Computed values

Task: estimate the DFT-PBE result for the (110) facet of LaB₆ [#221] (thickness t = 11.8 Å).
Answer: average DOS within approximately ±0.2 eV of the Fermi level 0.198 states/eV per atom